Crystal; Symmetry; Theory; Cell volume per atom [A^3/atom]
Rb4NaNp3S8; R-3m; r2SCAN+rVV10; 27.8
C17H10Br2F2N6; P2_1/m; r2SCAN+rVV10; 11.2